DFT results

When the reaction [C4H7O2]* + MoO2Cl2 → Cl* + [C4H7O2]MoO2Cl at a full inhibitor layer of butanoic acid (bound by nPrCOOH + OH* → C4H7O2* + H2O; 3.4 per nm²), less one molecule per cell, on amorphous SiO2 with 4.1 OH per nm² (1.45 nm² cell) is calculated with r2SCAN+rVV10 (remark: not checked against measurements; from a constrained structure, not a true saddle; one patch of a glass that a learned potential made; the slab has a lower form), the transition-state energy (relative to the separated reactants) is 0.76 eV and the activation barrier (from the adsorbed state) is 1.53 eV. When the reaction [C6H17N2Si]* + HfCl4 → Cl* + [C6H17N2Si]HfCl3* at a full inhibitor layer of bis(dimethylamino)dimethylsilane (bound by SiMe2(NMe2)2 → SiC6H17N2* + ½ H2; 1.9 per nm²) on clean Ru(0001) surface (in-plane cell area 1.57 nm²) is calculated with optB88-vdW//r2SCAN+rVV10 (remark: not checked against measurements; from a constrained structure, not a true saddle; the constraint may raise the top), the transition-state energy (relative to the separated reactants) is 0.26 eV and the activation barrier (from the adsorbed state) is 1.11 eV.